Computed values

Within HSE06 hybrid DFT, PdLi2Sb2 (P21/c) is found to have a computed E_gap of 0.41 eV. Tl3VSe4 (I-43m) was studied in HSE06 hybrid DFT, where its computed E_gap equals 2.38 eV. Within HSE06 hybrid DFT, SiF3 (C2/m) is found to have a computed E_gap of 8.03 eV. Within HSEsol, MgCa2Se3 (I4/mmm) is found to have a computed E_gap of 2.93 eV.